DFT results

Ta2As3P in C2/m, substitutional Pb on the As site (Pb_As) (8-fold site), sublattice concentration 1/18 by DFT-HSE06 => substitution energy 2.59 eV
cubic perovskite barium tin oxide, substitutional Gd on the Ba site (Gd_Ba), doped with 25% gadolinium by DFT-PBEsol (remark: doubtful) => net spin moment of the cell 6.844 μB, largest spin moment on one atom 6.860 μB
Zr3Ag in Pm-3n by AM05+SOC => density of states within about 0.4 eV of the Fermi level 1.173 states/eV per atom
AlB2-type yttrium diboride in P6/mmm, substitutional Re on the Y site (Re_Y), sublattice concentration 1/18 by PBEsol+SOC => density of states within about 0.4 eV of the Fermi level 0.306 states/eV per atom